Simulation summary

[PET-MAD-S 1.6 (machine-learned potential)] WCS (C2/m): min. optical phonon freq. at Γ (imag. as negative) = 80.07 cm-1
[GGA-PBE] 2H-BaMnO₃ (P6₃/mmc, hexagonal): min. optical phonon freq. at Γ (imag. as negative) = -33.30 cm-1